DFT results

Q: What does r²SCAN on HSE06 geometries give for a substitutional Si impurity at the Hf site in monoclinic hafnia [P2_1/c] (charge +1, spin 1/2, about C1 symmetry, nucleus: Hf with 7 O at 2.03 to 2.27 Å, 2.15 Å from the atom with the most spin) (remark: the isotropic part lacks core polarization)?
A: The isotropic hyperfine coupling constant of ¹⁷⁷Hf is -8.63 MHz and the axial part (A∥ − A_iso)/2 of the ¹⁷⁷Hf hyperfine tensor is 0.69 MHz.